- clean TiN(100) surface, one impact of a neutral 50 eV Ar atom, incidence 0° from the normal, target 0.1 Å from the outermost atom, N, straight path 0.10 Å from N at the top and 0.10 Å from Ti located 2.2 Å below the top, T$_{slab}$ = 0 K, depth counted down from the host's highest atom, negative above: r²SCAN molecular dynamics (remark: one trajectory, not a mean) E$_{kin}$,slab(t = 0.8 fs) 0.00 eV, E$_{kin}$,slab(t = 5 fs) 0.00 eV, E$_{kin}$,slab(t = 9.2 fs) 0.02 eV, E$_{kin}$,slab(t = 13.5 fs) 0.59 eV, E$_{kin}$,slab(t = 18.4 fs) 4.60 eV, E$_{kin}$,slab(t = 20.7 fs) 9.21 eV